otherwise H-covered Si(001)-2×1 with rebonded SB steps, reaction P(SiH3)3(g) → P(SiH3)2* + SiH3* (dissociative adsorption) at two neighbouring rebonded atoms at a step's foot (bare Si and bare Si), 4.73 nm² cell
functional: r²SCAN+rVV10
transition-state interatomic distance of the P–Si bond made in the reaction: 2.30 Å
TS distance between the two Si atoms that become bonded: 2.82 Å
TS bond length of the P–Si bond that is cleaved: 2.35 Å
lower bound on the imaginary vibrational wavenumber of the transition state: 51 cm^-1

clean Si(001)-(2×1) with one P atom in the nearest equivalent top-layer site not bonded to the reaction site, reaction PH3(g) → PH2* + H* (dissociative adsorption) at the two atoms of one dimer (bare Si and bare Si), slab model with a 2.36 nm² lateral cell
functional: r²SCAN+rVV10
transition-state interatomic distance of the P–Si bond made in the reaction: 2.28 Å
transition-state interatomic distance of the H–Si bond made in the reaction: 2.08 Å
TS bond length of the P–H bond that is cleaved: 1.57 Å
lower bound on the imaginary vibrational wavenumber of the transition state: 901 cm^-1